gas-phase dissociative electron attachment e⁻ + ZnMe(NC4H8) → Zn(NC4H8) + CH3⁻, ligand: pyrrolidino by PBE0-D3(BJ)//ωB97X-D3(BJ) (remark: not checked against measurements) -> thermochemical threshold at 0 K 3.19 eV
the gas-phase dissociative electron attachment e⁻ + Si(OEt)3 → Si(OEt)2⁻ + OEt by r2SCAN-D4//ωB97X-D3(BJ) (remark: not checked against measurements; a structure keeps a stray imaginary mode) -> thermochemical threshold at 0 K 2.89 eV